First-principles data

GaAuSe₂ (Ibam, no. 72) / rev-vdW-DF2 / electron effective mass: 0.09 m_e
NbCs₂O₃F (I4mm, no. 107), on the lattice of Rb2NbO3F / vdW-DF2 (remark: doubtful) / electron effective mass: 0.47 m_e
GaS (R3̄m, no. 166), at 1 GPa / r2SCAN+D3(BJ) / electron effective mass: 0.48 m_e
Nb2PbO6 (C2/c) / r2SCAN / electron effective mass: 2.02 m_e
Na₂Sb₂TeSe₃ (P1, no. 1) / r2SCAN / electron effective mass: 0.25 m_e
InAl3As2P2 (P3m1), -0.5% uniaxial strain along [11-20] / OFR2 (remark: doubtful) / electron effective mass: 0.37 m_e
C₁₆H₁₁IO (P1, no. 1) / r2SCAN+D4 (remark: doubtful) / electron effective mass: 5.13 m_e
SnBrI (Pnma, no. 62), +1.5% biaxial strain in the (001) plane / rVV10 / electron effective mass: 0.41 m_e